Simulation summary

PBEsol on r²SCAN+rVV10 geometries predicts that a free-standing (001) slab of polar orthorhombic (Pca21) Hf0.5Zr0.5O2 with 6 cation layers (alternating hafnium and zirconium planes, polar direction c, 1 by 2 cell of area 53 Å² in which the positive face gains 3 F⁻ and the negative face has 3 O replaced by F) (remark: not checked against measurements; includes the effect of the field from its faces' net charge; it may have no barrier to the lower form; only metastable) has an excess energy per surface area (mean of both faces, relative to the crystal and free HF and H2O at 0 K) of 0.480 J/m² and an energy relative to the bulk monoclinic (P21/c) phase and free HF and H2O at 0 K of 187.8 meV per cation.
LDA on r²SCAN+rVV10 geometries predicts that a freestanding HfO2 membrane with (111) faces and 2 cation layers, derived from the monoclinic P21/c polymorph (in-plane lattice: relaxed, reference area: as cut, surfaces: bare) (remark: not checked against measurements; the film left that phase as it relaxed, and what it became depends on the search) has an excess energy per surface area (mean of both faces, relative to the crystal) of 1.028 J/m², an energy relative to the bulk monoclinic (P21/c) phase of 779.8 meV per cation and a magnitude of the difference between its faces' vacuum levels of 0.00 eV.
LDA on r²SCAN+rVV10 geometries predicts that a free-standing (101) slab of polar orthorhombic (Pca21) ZrO2 with 8 cation layers (c-axis polarization, per 37 Å² cell: 2 extra F⁻ on the positive side, 2 F in place of O on the negative side) (remark: not checked against measurements; includes the effect of the field from its faces' net charge) has an excess energy per surface area (mean of both faces, relative to the crystal and free HF and H2O at 0 K) of 0.685 J/m², an energy relative to the bulk monoclinic (P21/c) phase and free HF and H2O at 0 K of 238.2 meV per cation and an energy change from the bare film (per pair of charges put on the faces, taking up HF and giving off H2O, negative if favorable) of -3.096 eV.